Compound & Symmetry & Method & Refractive index at long wavelengths & Electronic permittivity & Refractive index at 589 nm & Birefringence at long wavelengths & Birefringence at 589 nm & Abbe number \\
\hline
AgBS$_{2}$ & I-42d & r2SCAN shifted to the HSE06 gap & 2.60 & 6.74 & 2.73 & 0.097 & 0.106 & 17 \\